Crystal & Symmetry & System & Theory & Remark & Result \\
\hline
AgHg2BS4 & I-4 & on the lattice of AgHg2BSe4 & DFT (PBEsol) & - & lowest zone-center optical phonon frequency (negative if imaginary) 24.11 1/cm \\
anti-ThCr2Si2-type La$_{2}$BiO$_{2}$ & - & - & MS-PBEl & - & volume per atom 23.7 Å³/atom \\
CdZn$_{2}$S$_{2}$Se & Imm2, No. 44 & - & GLLB-SC & - & calculated E$_{g}$ 2.35 eV \\
NbS$_{2}$ & R-3m, No. 166 & - & r²SCAN+rVV10 & - & lowest zone-center optical phonon frequency (negative if imaginary) 217.9 1/cm \\
Ti$_{3}$Ru & P4/mmm, No. 123 & - & LDA (VWN) & doubtful: it includes the strain energy of another functional's geometry & relative energy E$_{rel}$ (reference: Immm structure) 45.74 meV atom⁻¹ \\
CsRbGa$_{2}$S$_{4}$ & C2, No. 5 & - & DFT (PBEsol) & - & mean high-frequency relative permittivity 3.921; static refractive index n(0) averaged over directions 1.980 \\
Ru$_{2}$W$_{2}$CN & I-4m2, No. 119 & - & DFT (PBEsol) & - & density of states N(E) averaged over approximately E$_{F}$ ± 0.2 eV 0.843 states/eV per atom; directionally averaged bare plasma frequency 4.702 eV; bare in-plane plasma frequency ω$_{p}$,ab 5.165 eV; free-carrier plasma energy in the c direction 3.603 eV; product of resistivity and electron mean free path, averaged over directions 8.050 10⁻¹⁶ Ω m²; bulk resistivity × MFP, basal plane 6.701 10⁻¹⁶ Ω m² \\
SrCa$_{3}$S$_{4}$ & R-3m, No. 166 & - & SevenNet-0 (machine-learned potential) & - & elastic stiffness constant C$_{44}$ 33.77 GPa; Poisson's ratio (Voigt–Reuss–Hill average) 0.272; longitudinal wave velocity of the polycrystalline aggregate 5.798 km s⁻¹; transverse acoustic velocity v$_{T}$ in polycrystalline form 3.246 km s⁻¹; Θ$_{D}$ (elastic) 370.8 K \\
BaSrZn2SiSn & P3m1 & - & DFT (PBEsol) & - & volume per atom 26.7 Å³/atom \\
VW$_{3}$Se$_{7}$Te & P3m1, No. 156 & - & rVV10 & - & bulk modulus B$_{0}$ 48 GPa \\
CsInBr$_{2}$ & R-3m, No. 166 & - & M06-SX & - & calculated smallest valence-to-conduction band gap at the same k-point 3.762 eV \\
Mg$_{2}$CdZnO$_{4}$ & P-4m2, No. 115 & +3% biaxial strain in the (001) plane & r2SCAN meta-GGA & - & calculated smallest valence-to-conduction band gap at the same k-point 1.873 eV \\